Computed values

Crystal	Case	Theory	Remark	Stable charge across the gap of GaAs [e]
O_i near the Al₂O₃/GaAs(001) interface with Ga termination	6.2 Å into the amorphous Al2O3 from interface 1, the upper cation-terminated (001) face of GaAs against Al2O3, bonded to 1 Al + 1 O at charge 0, bonded to 3 Al at charge -2	r2SCAN meta-GGA	one site in one model; shallow levels aren't counted; the defect moves or rebonds away from this site; its depth differs with its charge	-2